DFT results

PBE+D3(BJ) gives a sheet of HAlO2 (Cmc21) (1 layer) a CBM depth below vacuum of 1.41 eV.
WC gives cubic Ru (111) (Fm3̄m) (6.5 Å film) a DOS within ~0.2 eV of E_F of 0.944 states/eV per atom.
DFT-LDA gives monoclinic O₄TiZr (001) (C2/m) (14.4 Å film) (remark: doubtful: it includes the strain energy of another functional's geometry) a surface energy σ of 1.65 J/m^2.
DFT (PBEsol) predicts that rhombohedral Al₂GaInO₆ (R3) has a bulk modulus B of 211 GPa.
In the lab, K (Im-3m) shows a mean surface energy of 0.12 J/m². DFT (PBE) gives cubic K (111) (Im3̄m) (13.6 Å film) a surface energy σ of 0.14 J/m^2.
HSE06 hybrid DFT predicts that the (010) surface of GeSi2N4 (P21/m) (5.9 Å film) has a computed smallest valence-to-conduction band gap at the same k-point of 2.945 eV.
DFT-LDA gives a neutral Rh vacancy in RhNiAs (P4/nmm) (24-atom cell) a DOS within ~0.4 eV of E_F of 0.347 states/eV per atom.
DFT-LDA gives monoclinic Ga₂N₄ScY (P2/m) a bulk modulus B of 215 GPa.
HSE06@PBE gives trigonal HgMgS₃Zn (P3m1) a computed smallest valence-to-conduction band gap at the same k-point of 1.909 eV.
SevenNet-0 (machine-learned potential) predicts that tetragonal NiW (P4/mmm) has a formation energy from the elements of -0.03 eV per atom.
PBE0@PBE predicts that monoclinic FO₂RbS (001) (P2₁/m) (6.8 Å film) has a computed energy band gap of 6.86 eV.
RPBE predicts that orthorhombic CdHgTe₃Zn (100) (Imm2) (4.5 Å film) has a CBM depth below vacuum of 2.99 eV.